{"compound": "WSi₂", "space_group": "I4/mmm, tetragonal", "system": "(112) cleavage, C11b structure, cut between atomic planes 0.67 Å apart, with Si outermost on both sides", "method": "DFT-r2SCAN", "remark": "not checked against measurements", "relaxed work of separation W_sep in the 1×1 surface cell (both surfaces combined) [J/m²]": 5.11, "rigid decohesion energy (sum over both surfaces, no relaxation) [J/m²]": 5.93, "ideal cleavage strength (rigid separation) [GPa]": 45.6, "separation δ at maximum traction [angstrom]": 0.67, "ideal work of separation per severed bond (no relaxation) [eV]": 0.76}
{"compound": "Ge", "system": "substitutional S, charge +1, 1 unpaired electron, no free-carrier scattering", "method": "PBEsol (partly with r2SCAN force constants) + T-matrix and Boltzmann transport", "remark": "the same calculation in r2SCAN missed its lab check on dopants that give free carriers; leaves out scattering by the defect's spin or reorientation; from a small supercell, whose images affect the defect strongly; the host's gap nearly or wholly closes in this functional; sensitive to a small gap between the defect's levels", "defect concentration giving ΔκL/κL,0 = −10% at room temperature [per cm³]": 1.6e+19, "defect concentration giving ΔκL/κL,0 = −50% at room temperature [per cm³]": 2.4e+20}
{"compound": "one titanium atom on free-standing monolayer 1H-MoS₂ with oxygen in place of one sulfur of the upper face", "system": "where it lands from above", "method": "r2SCAN+rVV10", "remark": "this method missed its lab check", "vertical displacement from the sheet midplane, upward positive [angstrom]": 2.15}
{"compound": "(101)-oriented α-cristobalite SiO₂ with a single-silanol surface concentration of 4.9 × 10¹⁴ cm⁻²", "system": "N atom (in C9H22N3, which has no bond to the surface; bonded to 3 C) of reacted N,N'-diisopropyl-N'',N''-dimethylguanidine (turned into C9H22N3 (with H from the slab, with no bond to the surface)), coverage 0.61 per nm²", "method": "r2SCAN on r2SCAN+rVV10 geometries", "remark": "other products may be lower", "ground-state QTAIM charge of N [e]": -1.29, "Q_Bader of N (final state, incl. core-hole charge) [e]": -1.19, "increase in the adsorbate's Bader electron population with the core hole (an overestimate of the charge transfer)": 0.07}
{"compound": "Br + Re system (two neutral atoms in free space)", "system": "lowest electronic state found, relative to the separate atoms", "method": "scalar-relativistic LDA", "remark": "not checked against measurements; lacks spin-orbit coupling, which matters here", "interaction energy at a separation of 1.8 Å [eV]": 1.102, "interaction energy at a separation of 2 Å [eV]": -2.555, "interaction energy at a separation of 2.2 Å [eV]": -3.617}
{"compound": "hydroxylated monoclinic ZrO2(-111), with 4.5 bridging OH per nm²", "system": "reaction O-H* + ZrCp(NMe2)3 → O-Zr(C5H5)(NMe2)2* + HNMe2 (first ligand exchange), 1.33 nm² cell", "method": "rev-vdW-DF2//r2SCAN+rVV10", "remark": "not checked against measurements", "reaction energy from separated reactants to separated products [eV]": -1.88, "ΔE_rxn from the separated reactants to the separated products, at the most favourable site found [eV]": -2.42, "pre-desorption reaction energy, from separated reactants to adsorbed products [eV]": -2.08, "product desorption energy [eV]": 0.19}
{"compound": "one Mn atom on free-standing monolayer 1T-ZrS2 with two S vacancies, one in each face and as close as they can be", "system": "where it lands", "method": "r2SCAN+rVV10", "remark": "the spin state depends on the k-mesh", "Hirshfeld moment on Mn [μ_B]": 4.07, "net spin moment [μ_B]": 3}
{"compound": "SiClF₃ on (131)-oriented C54 TiSi₂ with a mixed Si/Ti terminating layer (crystal axes chosen so that a < b < c)", "method": "r2SCAN+rVV10//rev-vdW-DF2", "remark": "the same calculation in rev-vdW-DF2 missed its lab check on binding energies", "adsorption free energy in the harmonic approximation at 200 °C and 10 Pa [eV]": 0.49, "adsorption free energy in the harmonic approximation at 300 °C and 10 Pa [eV]": 0.72, "adsorption free energy in the harmonic approximation at 400 °C and 10 Pa [eV]": 0.96}
{"compound": "a-GaZnO (Ga:Zn = 1:5)", "system": "H atom (neighbours Ga at 1.57 Å (which has 3 O); nearest O at 2.62 and 2.78 Å) at an O vacancy holding one H (charge 0; as H on metal; the missing O was bonded to 1 Ga and 2 Zn; nearest metals Ga at 1.6 Å, Zn at 2.1 Å, Zn at 2.9 Å, Zn at 3.1 Å and Zn at 3.5 Å)", "method": "HSE06 on r2SCAN geometries", "remark": "a learned potential made the glass; this form is never the stable one in HSE06", "s-orbital spin population in the atom's PAW sphere [electrons]": 0.004}
{"compound": "gas-phase electron-impact dissociative ionization e + GaF₃(CO) → GaF₂(CO)⁺ + F + 2e", "method": "r2SCAN-D4//ωB97X-D3(BJ)", "remark": "not checked against measurements", "minimum energy thermochemically required for the reaction at 0 K [eV]": 13.54}
{"compound": "aqueous cleavage of the Ge-S bond of Ge(OH)3-SGeH3 (a cluster model of sulfur-passivated germanium) by H3PO4", "system": "3 further explicit waters, etchant at 1 mol/L, associative path", "method": "PBE0-D3(BJ)/SMD//B3LYP-D4", "remark": "this method missed its lab check", "ΔG of the reactant complex vs. separated reactants (25 °C) [kJ/mol]": 17.9, "G(TS1) − G(separated reactants) for Ge–O bond formation with H transfer at 25 °C [kJ/mol]": 60.7, "ΔGIM relative to the sum of the isolated reactants (adduct intermediate, T = 25 °C) [kJ/mol]": 26.2, "Gibbs free energy ΔG at 25 °C of the second transition state, in which the Ge–S bond breaks and H is transferred, referenced to infinitely separated reactants [kJ/mol]": 73.9, "G(product complex) − G(separated reactants) at 25 °C [kJ/mol]": 34.7}
{"compound": "zincblende SiC", "system": "interstitial Ag diffusion, path: the lowest for long-range travel, charge +1", "method": "DFT-HSE06", "remark": "a rival form or path lies close; not checked against measurements", "ΔVm (> 0 if the migration barrier rises under compression) [Å^3]": 0.8, "strain derivative of the migration barrier for biaxial strain in the (001) plane (tensile positive), minimum over orientations [meV/%]": -27, "rate of change of the diffusion barrier with equibiaxial tensile strain in the (001) plane, highest value over orientations [meV/%]": -10, "min. dE_m/dε over orientations (uniaxial stress ∥ [110], tensile ε > 0) [meV/%]": -147, "max. dE_m/dε over orientations (uniaxial stress ∥ [110], tensile ε > 0) [meV/%]": 118}
{"compound": "Cu", "space_group": "Fm3̄m, cubic", "system": "He_i at the (111) ESF", "method": "PBEsol on r2SCAN geometries", "remark": "not checked against measurements", "segregation energy for the most stable site in the planar fault, with negative values meaning binding [eV]": -0.056}
{"compound": "Σ9(221)[11̄0] symmetric tilt GB in fcc Al", "method": "r2SCAN + Landauer transport", "remark": "this method missed its lab check", "specific resistance [fΩ m²]": 0.388, "⟨R⟩, average electron reflection probability [%]": 35.0, "Landauer–Büttiker conductance per unit area [×10¹⁵ S/m²]": 0.9005}
{"compound": "slab model of the tetragonal Hf₀.₅Zr₀.₅O₂ (101) surface (P42/nmc, free-standing, 6 cation layers)", "system": "indexed on a 3.6 × 3.6 × 5.2 Å cell, Hf and Zr in alternate planes, bare, doped with 1 Si for Hf per 45 Å² cell, dopants in the second cation layer", "method": "one-shot HSE06 on r2SCAN+rVV10 orbitals and geometries", "remark": "not checked against measurements; the k-mesh can miss a band edge", "dopant-side surface ionization potential [eV]": 8.05, "far-side ionization potential (IP) [eV]": 7.89, "EEA at the dopant-side face [eV]": 2.46, "electron affinity of the far surface [eV]": 2.30, "calculated VBM–CBM gap (counting any surface states) [eV]": 5.59}
{"compound": "As(NMe2)3 adsorbed on hydroxylated α-Al2O3(0001), with 15.3 bridging OH per nm²", "system": "coverage 0.73 per nm², intact", "method": "RPBE-D3//r2SCAN+rVV10", "remark": "not checked against measurements", "adsorption energy (negative if bound) [eV]": -0.87}